Calculated properties

NaSnCl3 [Cm] by MACE-MPA-0 (machine-learned potential) (remark: without LO-TO splitting) => maximum zone-center phonon frequency (no LO-TO splitting) 195 cm-1
BaTiAs2O8 [P-3], +3% biaxial strain in the (0001) plane by r2SCAN+rVV10 => calculated Eg^dir 3.247 eV
GaBN2 [P-6m2] by LAK => average electron effective mass 0.63 m_0
MgAg2SiTe4 [I-42m] by PET-OMAD-S (machine-learned potential) => C44 18.75 GPa, isotropic Poisson ratio (VRH) 0.339, aggregate compressional wave velocity VP 3.500 km s⁻¹, transverse acoustic velocity vT in polycrystalline form 1.728 km s⁻¹, elastic Debye temperature θD 184.6 K
Hf2Ni2Zn3 [C2/m] by r²SCAN => average DOS within approximately ±0.2 eV of the Fermi level 0.502 states/eV per atom
CdHgSSe [P2221] by PBEsol => mean atomic volume 26.9 Å^3/atom
CaAl2Te4 [I422], +1% biaxial strain in the (110) plane by PET-OMAD-S (machine-learned potential) => mean atomic volume 30.7 Å^3/atom
Cu2HgSnS2Se2 [P1] by r²SCAN => relative energy E_rel (reference: Fmm2 ordering) 10.20 meV/atom
Fe2Co [P-3m1], -1.2% biaxial strain parallel to (0001) by TM => average DOS within approximately ±0.2 eV of the Fermi level 0.536 states/eV per atom, avg. Fermi velocity vF 4.739 10⁵ m/s, spin polarisation in the vicinity of the Fermi level -38.53 %, maximum local spin moment 2.514 μ_B
TiTaGe2Si2 [F222] by r2SCAN+SOC => E_form -0.36 eV atom⁻¹
K2PdHg2Cl8 [C2/m], -1.5% biaxial strain in the (100) plane by PBEsol+DMFT => long-time d-shell moment in the paramagnet (maximum over sites) 0.017 μ_B, largest unscreened (instantaneous) d-shell local moment 0.807 μ_B
chalcopyrite AgGaS2 [I-42d], +1.6% biaxial strain in the (100) plane, other dimensions held by evGW0@r2SCAN => calculated Eg^dir 2.334 eV; vs measured: unstrained AgGaS2 (I-42d): band gap = 2.73 eV (direct)